Calculated properties

SiC (silicon carbide) (space group P6_3/mmc, hexagonal) by LDA (VWN) (remark: doubtful: it includes the strain energy of another functional's geometry) => structural energy difference relative to the P3m1 form 490.1 meV/atom